Computed values

formula, symmetry, case, functional, WF [eV]
Pd₂Ta, Immm, "(010) surface plane, 7.7 Å film", PBEsol, 4.6
Ag₅Zr, C2/m, "(100) surface plane, 13.1 Å film", r2SCAN+SOC, 4.4
AlFeMnW, F4̄3m, "(110) surface plane, 10.3 Å film", PBEsol, 5.0
Ru2Si, Pnma, "(010) surface, 6.0 Å film", BEEF-vdW, 5.0